We ran r2SCAN+D3(BJ) on a sheet of AsSe2 in C2/m (2 layers) and found that its hole mass (harmonic mean over directions) is 0.282 m_e.